| compound | theory | distance to the nearest Cu atom (at its lowest site) [Å] | height above the clean surface's outermost atom (at its lowest site) [Å] | Bader charge (at its lowest site) [e] | magnitude of its Hirshfeld spin moment (at its lowest site) [μB] | energy in the hcp hollow less that in the fcc hollow [eV] |
|---|---|---|---|---|---|---|
| single Mn atom adsorbed on Cu(111) | r2SCAN+rVV10 | 2.47 | 1.95 | 0.59 | 4.87 | 0.006 |